Calculated properties

crystal & symmetry & case & functional & remark & result \\
\hline
amorphous In-Zn oxide (In:Zn = 1:1) & - & O atom (bonded to 1 In and 3 Zn at 1.93 to 2.17 Å), defect-free, quenched sample 3 & r²SCAN & such values missed their lab check; a learned potential made the glass; the sign means little, as η is near 1 & C_Q (e²qQ/h) of ¹⁷O -2.77 MHz; electric field gradient asymmetry parameter 0.96 \\
purple plague (AuAl2) & Fm-3m & - & RPBE & not checked against measurements & combined area of the spin-up and spin-down Fermi surfaces 29.6 Å⁻²; average Fermi velocity 12.0 ×10⁵ m/s; DOS at E_F 0.310 states/(eV atom) \\
gas-phase reaction RhCp(C2H4)2 + H2 → RhH(C2H4)2 + CpH & - & - & PBE0-D3(BJ) & not checked against measurements & ΔH_298K for the reaction 162.2 kJ/mol; entropy of reaction at 298 K and 1 bar 62 J/(mol K) \\
a-SiO₂ slab with 4.1 surface OH per nm² & - & reaction O-H* + MoCl5 → O-MoCl4* + HCl at a full inhibitor layer of butyltrihydroxysilane (bound by Si(nBu)(OH)3 + H* → SiC4H11O2* + H2O; 2.8 per nm²), less one molecule per cell,, 1.45 nm² supercell, gas pressure 10 Pa & transition-state theory on rev-vdW-DF2//r²SCAN+rVV10 & not checked against measurements; one patch of a glass that a learned potential made; the slab has a lower form; with estimated vibrations & decadic logarithm of the rate coefficient in s⁻¹ for reaction out of the adsorbed state at 400 °C 3.5 \\
I transfer from adsorbed SiI₃ to the Si/Ti-terminated C54-TiSi₂(131) surface (unit cell with a < b < c) to give SiI₂* and I* & - & - & r²SCAN+rVV10//rev-vdW-DF2 & the same calculation in rev-vdW-DF2 missed its lab check; the path may rise further; the barrier may be far too high, as the path may not begin at the reactant's lowest pose; only an estimate, as no saddle converged; further bonds break past the saddle & activation energy (E_a) relative to the adsorbed reactant state 0.40 eV \\
BH₂Cl(a) → BH₂(a) + Cl(a) on the Ni(111) facet & - & - & r²SCAN+rVV10//rev-vdW-DF2 & not checked against measurements & energy change of the surface reaction, each species adsorbed on its own -0.34 eV \\
gas-phase dissociation ScH(NHMe)2 → ScH(NHMe) + NHMe & - & - & PBE0-D3(BJ)//ωB97X-D3(BJ) & not checked against measurements & bond dissociation energy at 0 K 3.95 eV \\
cyclo[C(CCH)CHCHCHCH]* on Al/Co-terminated CoAl(110) & - & - & r²SCAN+rVV10//rev-vdW-DF2 & the same calculation in rev-vdW-DF2 missed its lab check; the slab's lower magnetic state isn't used & formation energy relative to CH₄(g) and H₂(g) 7.61 eV \\
solid Cd(C11H22N2PSSe)2 (C11H22N2PSSe has SMILES CC(C)P(=S)(N=C([Se-])N1CCCC1)C(C)C) & - & disordered molecular crystal modeled as ordered, space group P1̄, 2 formula units in the primitive cell & rev-vdW-DF2 & this method missed its lab check on differences between like compounds; this functional's sublimation energies depend on the pseudopotentials & electronic energy change on sublimation (no vibrational terms) 232.8 kJ/mol; Δ_subH at 298 K (approximated by static Δ_subE − 2RT) 227.8 kJ/mol; intermolecular cohesive energy (molecules fixed in their crystal conformation) 243.4 kJ/mol; ΔE_relax (isolated molecule, crystal geometry → optimized geometry) -10.6 kJ/mol \\
CH₂C(OH)CHCO/Rh(111) & - & - & optB88-vdW//rev-vdW-DF2 & the same calculation in rev-vdW-DF2 missed its lab check on binding energies & ΔG of adsorption at 200 °C and a pressure of 10 Pa, harmonic adsorbate model -1.42 eV; ΔG of adsorption at 300 °C and a pressure of 10 Pa, harmonic adsorbate model -1.10 eV; ΔG of adsorption at 400 °C and a pressure of 10 Pa, harmonic adsorbate model -0.79 eV \\
Ge substituting for one Al atom at a depth of 4.2 Å in Al/Ru-terminated RuAl(110) & - & - & rev-vdW-DF2 & this method missed its lab check on pure metals & substitutional formation energy E_form (Ge supplied by solid germanium, Al removed to solid aluminum) 0.50 eV \\
non-crystalline InGaZnO₄ formed by cooling at 3 kelvin per picosecond & - & O atom (neighbours Ga at 1.81 Å (which has 4 O), Zn at 1.89 Å (3 O), Zn at 1.97 Å (4 O); 2.97 Å from the defect) at an O vacancy holding one H (charge +1; as H on metal; the missing O was bonded to 2 Ga and 2 Zn; nearest metals Zn at 1.6 Å, Zn at 2.2 Å, Ga at 2.3 Å, Ga at 2.6 Å and Ga at 3.5 Å) & r²SCAN & such values missed their lab check; a learned potential made the glass & C_Q (e²qQ/h) of ¹⁷O 4.86 MHz; electric field gradient asymmetry parameter 0.30 \\
post-reaction complex for the gas-phase ligand metathesis RuCl₄ + BH₃ → RuHCl₃ + BH₂Cl & - & 2S+1 = 1 & ωB97X-D3(BJ) & - & Ru-Cl bond length (bond that breaks during the reaction) 3.44 angstrom; Ru-Cl MBO (bond broken on reaction) 0.06; B-H bond length (bond that breaks during the reaction) 1.56 angstrom; B-H MBO (bond broken on reaction) 0.29; ruthenium–hydrogen distance for the bond that the reaction forms 1.58 angstrom; Mayer bond order of the new Ru–H bond made by the reaction 0.67 \\
Si₃N₄(0001) (β phase, NH₂: 6.0 nm⁻², NH: 6.0 nm⁻²) & - & adsorbed product of the step N-Hf(C5H5)(NMe2)2* + N2H4 → N-Hf(C5H5)(NMe2)(NHNH2)* + HNMe2 (earlier: HfCp(NMe2)3 binds at N-H and loses NMe2 as HNMe2), coverage 0.67 × 10¹⁴ cm⁻² & r²SCAN on r²SCAN+rVV10 geometries & the product may have lower forms & adsorption-induced vacuum level shift ΔE_vac (relative to the surface without adsorbate) 0.04 eV \\
hydrogenated a-C containing 36 atom % H (C₉₆H₅₄ supercell) & - & one Xe atom, bottleneck in one glass model, ring made of 15 carbon atoms, centred 0.39 Å from the nearest unperturbed host atom, closest guest–host contact Xe–C at 2.04 Å & r²SCAN+rVV10 & the glass is a bond-switching model; the gas is partly an ion, which semilocal DFT favours & site-to-site jump distance across the barrier 7.2 angstrom; maximum displacement of any glass atom between the initial and final states of the hop 3.4 angstrom; activation energy for that single hop out of the shallower well (coarser computational settings) 6.68 eV; single-hop migration barrier from the deeper site (coarser settings) 7.16 eV \\
gas-phase reaction MoOCl3 → MoOCl2 + Cl & - & - & ωB97M(2)//PBE0-D3(BJ) & - & ΔH_298K of reaction 325.2 kJ/mol \\
cubic Al (aluminum) & Fm3̄m & unsupported (100) film with a thickness of 2.99 nm, made, 15 atomic layers thick, [011] transport at 300 K, states projected onto atom-centered spheres & r²SCAN & - & fraction of the ballistic conductance carried by layer 1 from the top 7.9 %; fraction of the ballistic conductance carried by layer 2 from the top 6.2 %; fraction of the ballistic conductance carried by layer 3 from the top 6.9 %; fraction of the ballistic conductance carried by layer 4 from the top 6.6 %; fraction of the ballistic conductance carried by layer 5 from the top 6.3 %; fraction of the ballistic conductance carried by layer 6 from the top 6.5 % \\
Ti–Rh pair (neutral atoms, isolated) & - & lowest electronic state found, relative to the separated-atom limit & scalar-relativistic r²SCAN & not checked against measurements & interatomic potential energy U(r) at r = 0.6 Å 951.6 eV; interatomic potential energy U(r) at r = 0.7 Å 531.0 eV; interatomic potential energy U(r) at r = 0.8 Å 298.5 eV \\
amorphous Al2O3 with 7.2 OH per nm² & - & reaction O-H* + MoCl5 → O-MoCl4* + HCl at a full inhibitor layer of methanesulfonic acid (bound by MeSO3H + OH* → CH3SO3* + H2O; 3.6 per nm²), less one molecule per cell,, 1.11 nm² cell, gas at 10 Pa & transition-state theory on r²SCAN+rVV10 & not checked against measurements; one patch of a glass that a learned potential made; the slab has a lower form; with estimated vibrations & log10 of the net rate per site in s⁻¹ at 250 °C, for this reaction in the absence of competing ones 2.1; log10 of the net rate per site in s⁻¹ at 400 °C, for this reaction in the absence of competing ones 1.6; log10 of the net rate per site in s⁻¹ at 550 °C, for this reaction in the absence of competing ones 1.2 \\
hexagonal HfRhSn & P6̄2c & DFT-r2SCAN optimised crystal structure & HSE & - & average Fermi velocity 3.19 ×10⁵ m/s \\
reaction CH₃C(O)O* + O* → CH₂C(O)O* + OH* on the Ru(101̄5) surface & - & - & rev-vdW-DF2 & the barrier may be too low, as DFT didn't follow the whole path & length of the breaking C-H bond in the transition state 1.63 angstrom; hydrogen-oxygen distance in the activated complex (bond being formed) 1.11 angstrom; ν‡ (magnitude of the imaginary frequency, fixed slab) 606 cm^-1; Bader charge on the adsorbate in the transition state (net) -1.49 e; ΔE_ZPE‡ for the forward reaction -0.15 eV \\
gaseous MoCl2Br3 & - & name: tribromodichloromolybdenum & r²SCAN-D4//ωB97X-D3(BJ) & not checked against measurements; a ground state's spin is unsure & IE_ad 8.61 eV \\
zinc-blende BP & F-43m & Co on B's site, charge +1, 1 unpaired electron, no free-carrier scattering, 1e20 defects/cm³ & r²SCAN + T-matrix and Boltzmann transport & this method missed its lab check on dopants that give free carriers; leaves out scattering by the defect's spin or reorientation; rough, as its spin state depends on the k-points & loss of lattice thermal conductivity (LTC) at 300 K 79 %; 1/κ_defective − 1/κ_pristine at 300 K 7.9 m K/kW \\
gas-phase dissociative electron attachment e⁻ + GaMe(OSiH3) → Ga(OSiH3) + CH3⁻ & - & - & r²SCAN-D4//ωB97X-D3(BJ) & not checked against measurements & thermochemical onset at 0 K 0.93 eV \\
SbH₂⁻ + Br dissociation channel of isolated SbH₂Br⁻ & - & - & ωB97M-V//ωB97X-D3(BJ) & not checked against measurements & dissociation energy at 0 K 2.42 eV \\
cubic TaC (tantalum carbide) & Fm3̄m & tensile axis ∥ [100], all other σ_ij = 0 & RPBE & - & true stress at 1% elongation 6.55 GPa; true stress at 2.5% elongation 14.6 GPa; true stress at 5% elongation 24.7 GPa \\
gas-phase dissociative ionization e⁻ + Al(iPr) → Al + iPr⁺ + 2 e⁻ & - & - & B2GP-PLYP-D3(BJ)//ωB97X-D3(BJ) & not checked against measurements & thermochemical onset at 0 K 9.85 eV \\
bare Au(111) & - & ordered monolayer of the phosphonic acid C12H27O3P (R-PO(OH)2 → RPO3* + H2, R = dodecyl), 3.92 molecules per nm², 2 per cell & optB88-vdW on rev-vdW-DF2 geometries & not checked against measurements; without the herringbone reconstruction & reaction energy per molecule relative to the uncoated surface and gas-phase molecules (negative = favorable) -0.17 eV \\
Ru atom inserted into amorphous Ta₅₀Si₂₀N₃₀ & - & relaxed from the largest voids, site-averaged & PBEsol on r²SCAN geometries & not checked against measurements; a learned potential made the glass & heat of solution relative to bulk Ru -0.21 eV \\
reaction MoH2(EtCp)2* → MoH(EtCp)2* + H* on Mo(110) & - & - & r²SCAN+rVV10//rev-vdW-DF2 & the same calculation in rev-vdW-DF2 missed its lab check; it probably has a faster way to split & activation energy (E_a) relative to the adsorbed reactant state 0.18 eV; apparent activation barrier, referenced to the gas-phase reactant -5.05 eV \\
hexagonal Hf (hafnium) & P6₃/mmc & γ-line for a rigid shift of 1/3[11̄00] on the (0001) plane, ε_zz = −3% (z ∥ plane normal), enthalpy at the corresponding fixed σ_zz & r²SCAN & not checked against measurements; this method probably overstates the magnetism & γ_us (normal relaxation only) 582 mJ/m²; fractional slip displacement at the energy maximum, relaxed only along the plane normal 0.65; ideal shear strength (atoms relaxed only normal to the slip plane) 7.64 GPa; generalized stacking fault energy (GSFE) at the end of the slip path, relaxed only normal to the fault plane 411 mJ/m² \\
P-doped amorphous SiO2 (PSG) with eight Si atoms for every P atom (simulation cell Si₃₂P₄O₇₄) & - & reaction Si-O + NH3 → Si-NH2 + H-O of one molecule with one Si-O bond, lowest among the bonds of this kind examined & r²SCAN+rVV10 & barely checked against measurements; the glass is a bond-switching model; probably about 0.2 eV too low, to judge by coupled cluster on molecules; a higher saddle may lie on the way & ΔE‡ (relative to the separated gas molecule and glass) 0.34 eV \\